{"compound": "Zr:HfO2 (monoclinic P21/c, 75% cation substitution, adjacent cation planes ⊥ polar-phase a axis filled in sequence)", "system": "fully relaxed Zr24Hf8O64 supercell", "method": "r²SCAN+rVV10", "remark": "not checked against measurements", "energy relative to the polar orthorhombic Pca2_1 phase [meV per formula unit]": -36.5}